Task: estimate the DFT-HSE06 result for N on O's site in amorphous InGaZnO4 of low density (4.75 g/cm³) (at an O site originally bonded to Ga at 1.84 Å, In at 2.04 Å, In at 2.11 Å) (remark: a learned potential made the glass; not checked against measurements, and a related check on crystals missed; a single hole may be bound too weakly; one site in one model).
Answer: effective electron correlation energy (U) -0.21 eV

Q: What does DFT-r2SCAN give for bromine interstitial migration in IrAl [Pm3̄m] (remark: not checked against measurements; the real crystal is probably full of vacancies, unlike this ideal one; the small cell strains the interstitial, raising its energy; the small cell strains the saddle, raising its energy; the path seems to pass a lower site, so the real barrier is higher)?
A: The 3D migration energy barrier Em without zero-point correction is 1.05 eV and the ZPE-corrected migration barrier for 3D diffusion is 1.04 eV.

Q: What does r2SCAN+rVV10 give for the reaction Al* + 3 F* + H(Me2amd)(g) → Al vacancy + AlF2(Me2amd)(g) + HF(g) (Me2amd = N,N'-dimethylacetamidinate) at a top Al atom (originally bonded to 6 F) on α-AlF3(01-12) at its sixfold site (1.92 nm² cell) (remark: this method missed its lab check on which materials etch)?
A: The ΔE_overall per atom removed is 5.35 eV.

Q: What does HSE06 on r2SCAN+rVV10 geometries give for tetragonal (P42/nmc) HfO2 with Gd on 6.25% of the cation sites and compensating vacancies on 1.56% of the O sites (clamped to the polar phase's (001) plane at 0% biaxial strain, in its own lowest orientation, one quasi-random Hf30Gd2O63 cell) (remark: the same calculation in r2SCAN+rVV10 missed its lab check; the tetragonal cell is distorted, and is tetragonal only on average)?
A: The energy relative to the polar orthorhombic Pca2_1 film is 35.8 meV per formula unit.

Task: estimate the ωB97M-V/SMD//B3LYP-D4 result for the second transition state for breaking the Si-N bond between Si(OH)₂F and NHSiH₃ by HF plus HCl in water, in a cluster model of silicon nitride (3 further explicit waters, etchant at 1 mol/L, its parts already together, associative path; at this point: Si-N breaks).
Answer: Si-N Wiberg bond order (bond to the leaving group) 0.09, charge of the central Si in Knizia's intrinsic atomic orbital scheme 2.04 e and IAO charge on the leaving N -1.02 e

Task: estimate the optB88-vdW//rev-vdW-DF2 result for AlI3 adsorbed on Al-terminated Al3Ta(110) precovered with 8.6 CH3O per nm² (1.4 nm² cell) (remark: the same calculation in rev-vdW-DF2 missed its lab check on clean surfaces; an adsorbed state may be short-lived; the layer has a lower arrangement that the search missed; it binds differently on the clean surface).
Answer: change in adsorption energy relative to the clean surface (positive = weaker binding) 1.81 eV

Q: What does r2SCAN ΔSCF on HSE06 geometries give for an O atom (bonded to 1 H at 0.99 Å, 1 Zn at 2.01 Å and 1 In at 2.10 Å; bonded to the added H; 5.0 Å into the amorphous InGaZn4O7 from the interface) at Hf on Zn's site with added H (charge +3; 3.5 Å into the amorphous InGaZn4O7 from the interface) in a stack of amorphous HfO₂ film on amorphous InGaZn₄O₇ (remark: atoms' shifts narrowly missed their lab check; one small model of the interface; includes a wider rearrangement of the stack)?
A: The O 1s core-electron binding energy shift (ΔCEBE), zeroed at the interior average of the amorphous InGaZn₄O₇ film without the defect is 1.27 eV.

Task: estimate the DFT-HSE06 result for an oxygen interstitial defect in ordered ZnSe₀.₂₅S₀.₇₅ [P4̄3m] (ordered alloy) (remark: a lower state may be missing; a charge may not be stable; this method missed its lab check on levels).
Answer: spectral width of the emission at T = 300 K (e⁻ capture, initial q = +1) 0.51 eV

Task: estimate the ωB97M-V//r2SCAN+rVV10 result for NH₂ on chlorinated α-Al₂O₃(0001) (5.1 nm⁻² terminal Cl, 5.1 nm⁻² bridging OH) (not dissociated, surface concentration 0.73E14 cm-2) (remark: not checked against measurements; at best metastable, as a reacted form is lower in r2SCAN+rVV10).
Answer: energy of adsorption, negative when adsorption is favorable -1.08 eV

Q: What does TASK on r2SCAN geometries give for GaAlAs2 (P-4m2) with Se on 6.25% of the As sites (1.4×10²¹ cm⁻³) (ordered alloy, periodic array of neutral dopants, at the undoped r2SCAN lattice, no spin-orbit coupling) (remark: the same calculation in HSE06 missed its lab check)?
A: The calculated shift in band-gap energy when the undoped host is given as many electrons, balanced by a uniform positive background charge is -0.034 eV.

Task: estimate the DFT-HSE06 result for Ar migration by the interstitial mechanism in zinc-blende GaAs [F-43m] (path: the lowest for long-range travel, charge 0) (remark: the same calculation in r2SCAN missed its lab check).
Answer: lowest principal component of the activation elastic dipole tensor, transition state minus the orientation average of the ground state (positive if the crystal expands) -2.7 eV, intermediate principal component of the activation elastic dipole, saddle point minus orientation-averaged ground state (positive if it expands the crystal) -1.2 eV and largest principal value of the saddle-point elastic dipole tensor relative to the orientationally averaged ground-state dipole tensor (positive for lattice expansion) 10.5 eV

Q: What does r2SCAN ΔSCF on r2SCAN+rVV10 geometries give for a surface Ge atom (bonded to H and 2 Ge, and to N of the adsorbate; level with the adsorbate-free surface's top heavy atom) beside reacted NF3 (split into F2N (on Ge) and F (on Ge)) on Ge(100)-(2×1), with one H on each dimer atom (coverage 0.78 per nm²) (remark: a 3p hole stands in for the 3d one; other products may be lower)?
A: The Ge 3d5/2 binding energy (referenced to the vacuum level of the adsorbate-free surface, calibrated to one measured line) is 34.15 eV, the Ge 3d5/2 binding energy shift relative to the substrate peak is 0.49 eV, the Ge 3d5/2 initial-state shift vs. the substrate line is 0.14 eV and the final-state (screening) contribution to the Ge 3d5/2 binding energy shift from the substrate line is 0.35 eV.

Task: estimate the LC-ωPBE-D3(BJ)/SMD//B3LYP-D4 result for the solution-phase reaction H₃PO₄ + Ge(OH)(OGeOH) → P(O)(OH)₂(OGeOH) + Ge(OH)₂ (solvent: water) (1 M undissociated species in pure water, implicit solvent only) (remark: checked against only a few measurements).
Answer: Gibbs free energy of reaction at 25 °C -16.0 kJ mol⁻¹

Q: What does r2SCAN + transition-state theory with a kT/h prefactor give for a regular silicon–oxygen bond near the interface of nitrided SiO₂ on silicon(001) (0.9 Å into the amorphous SiO2 from interface 1, total charge 0, reaction: among the atoms of Si-O + HF, a step that breaks F-H and forms Si-F and O-H) (remark: one path at one site in one model; a more direct path may be much lower; not checked against measurements)?
A: The decadic logarithm of the forward rate constant in 1/s, corrected for zero-point energy, at 125 °C is -8.0, the decadic logarithm of the forward rate constant in 1/s, corrected for zero-point energy, at 400 °C is 0.8, the decadic logarithm of the ZPVE-corrected rate constant of the reverse reaction in s⁻¹ at 125 °C is 5.2 and the decadic logarithm of the ZPVE-corrected rate constant of the reverse reaction in s⁻¹ at 400 °C is 8.6.

Task: estimate the HSE06 on r2SCAN geometries result for a Ga atom (bonded to 4 O; 3.12 Å from the defect) at an O vacancy with one H 2.3 Å away (charge -1; as H on metal; the missing O was bonded to 2 Ga and 1 Zn; the metals nearest to the vacant site are Zn at 1.2 Å, Ga at 1.7 Å, Ga at 2.5 Å, Ga at 3.0 Å and Ga at 3.1 Å) in amorphous Ga-Zn mixed oxide with a molar Ga-to-Zn ratio of 2:1 (remark: such values missed their lab check; a learned potential made the glass; metals trap two of the electrons).
Answer: ⁷¹Ga quadrupolar coupling constant C_Q 17.0 MHz

Task: estimate the HSE06 ΔSCF on r2SCAN geometries result for gallium-site scandium paired with nitrogen-site fluorine in gallium nitride (charge 0, atom: F with 2 Ga at 1.92 to 2.13 Å and 1 Sc at 2.05 Å, part of the defect) (remark: such values missed their lab check, which had only other elements).
Answer: F 1s core-level shift with respect to F_N in the +2 charge state -1.72 eV